First-principles data

## Nb<sub>3</sub>NiZn (space group I4mm, tetragonal), uniaxially strained by +1.6% along [100]
PBE results
c: 14.69 Å
volumetric mass density: 8.338 g/cm^3
average nearest-neighbor distance: 2.724 Å
shortest Ni–X distance (X in the first shell): 2.665 Å
maximum distance from Ni to its first-shell neighbors: 3.345 Å
⟨ε<sub>⊥</sub>⟩: -0.581 %